{"formula": "amorphous SiO₂ surface at a coverage of 4.1 OH per nm²", "case": "surface O atom (bonded to Si, and to Si of the adsorbate; 0.4 Å below the adsorbate-free surface's top heavy atom) beside the adsorbed product of the step O-H* + SiHCl3 → O-SiHCl2* + HCl, coverage 0.69 × 10¹⁴ cm⁻²", "xc": "PBEsol ΔSCF on r2SCAN+rVV10 geometries", "remark": "its lab check passed, but had no case like this; one small patch, and a learned potential made the glass; the surface is metastable, as it has a lower form; the product may have lower forms", "binding energy Eb of the oxygen 1s level with respect to the vacuum level of the surface without adsorbates (calibrated to one measured line) [eV]": 538.49, "O 1s binding energy shift relative to the substrate peak [eV]": 0.33}